Computed values

At the transition-state theory on rev-vdW-DF2//r²SCAN+rVV10 level, the reaction MoOCl4 → MoOCl3* + Cl* on non-crystalline HfO2 with 6.7 surface OH groups per square nanometer (1.19 nm² surface unit cell, gas-phase pressure of 10 Pa) (remark: this method missed its lab check on sticking probabilities; a lower path may exist; a proton moves first, over the path's highest saddle; includes a rearrangement of the surface; one patch of a glass that a learned potential made; other bonds change too) shows a base-10 logarithm of the per-site net rate in s⁻¹ at 150 °C, assuming no competing reactions of 1.6, a base-10 logarithm of the per-site net rate in s⁻¹ at 250 °C, assuming no competing reactions of 1.2, a base-10 logarithm of the per-site net rate in s⁻¹ at 350 °C, assuming no competing reactions of 0.9 and a base-10 logarithm of the per-site net rate in s⁻¹ at 450 °C, assuming no competing reactions of 0.2.
According to transition-state theory on r²SCAN+rVV10, the reaction Ru(EtCp)2 → C14H17Ru* + H* (by C-H scission; Ru(EtCp)2 = bis(ethylcyclopentadienyl)ruthenium) at a full inhibitor layer of octylphosphonic acid (bound by OctPO3H2 → PC8H18O3* + ½ H2; 5.7 per nm²), less one molecule per cell, on bare ruthenium(0001) (1.57 nm² surface unit cell, gas-phase pressure of 10 Pa) (remark: not checked against measurements; from a constrained structure, not a true saddle; the final products' energy is unknown; the reference layer relaxed to a lower form; with estimated vibrations) has a base-10 logarithm of the per-site net rate in s⁻¹ at 150 °C, assuming no competing reactions of -31.3, a base-10 logarithm of the per-site net rate in s⁻¹ at 250 °C, assuming no competing reactions of -25.6 and a base-10 logarithm of the per-site net rate in s⁻¹ at 350 °C, assuming no competing reactions of -21.7.
At the transition-state theory on rev-vdW-DF2//r²SCAN+rVV10 level, the reaction Ru(cymene)(chd) → Ru(cymene)* + chd* (Ru(cymene)(chd) = (1,3-cyclohexadiene)(p-cymene)ruthenium) at a full inhibitor layer of bis(dimethylamino)dimethylsilane (bound by SiMe2(NMe2)2 → SiC4H12N* + C2H6N*; 1.1 per nm²) on pristine TiN(100) (1.78 nm² surface unit cell, gas-phase pressure of 10 Pa) (remark: not checked against measurements; a by-product's leaving isn't counted; a spectator ligand has slipped on or left its metal; an unconfirmed saddle; other bonds change too; the product can fall back, so it assumes a further step that takes 1 s; with estimated vibrations) shows a base-10 logarithm of the per-site net rate in s⁻¹ at 150 °C, assuming no competing reactions of -22.9, a base-10 logarithm of the per-site net rate in s⁻¹ at 250 °C, assuming no competing reactions of -19.2 and a base-10 logarithm of the per-site net rate in s⁻¹ at 350 °C, assuming no competing reactions of -17.9.
At the transition-state theory on ωB97M-V//r²SCAN+rVV10 level, (cyclopentadienyl)tris(dimethylamido)hafnium adsorbed on (101) face of α-cristobalite (SiO2) bearing 4.9 silicon–hydrogen bonds per square nanometer (1.63 nm² periodic slab model) (remark: not checked against measurements) shows a log10 of the rate coefficient for molecular desorption in s⁻¹ at 150 °C of 11.4 and a log10 of the rate coefficient for molecular desorption in s⁻¹ at 250 °C of 12.8.
According to rev-vdW-DF2//r²SCAN+rVV10, HfCl4 adsorbed on a full inhibitor layer of phenylphosphonic acid (bound by PhPO3H2 → PC6H6O3* + ½ H2; 2.0 per nm²), less one molecule per cell, on bare tungsten(110) (1.48 nm² periodic slab model) (remark: not checked against measurements) has a molecular adsorption energy (negative if bound) of -2.73 eV.
According to transition-state theory on rev-vdW-DF2//r²SCAN+rVV10, (cyclopentadienyl)tris(dimethylamido)hafnium adsorbed on a full inhibitor layer of isopropanol (bound by iPrOH → C3H7O* + ½ H2; 3.4 per nm²), less one molecule per cell, on bare copper(111) (1.48 nm² periodic slab model) (remark: not checked against measurements; with estimated vibrations) has an E_a(molecular desorption, 250 °C) in the Arrhenius rate law of 0.82 eV, a log10 of the rate coefficient for molecular desorption in s⁻¹ at 150 °C of 9.4, a log10 of the rate coefficient for molecular desorption in s⁻¹ at 250 °C of 11.3 and a log10 of the rate coefficient for molecular desorption in s⁻¹ at 350 °C of 12.5.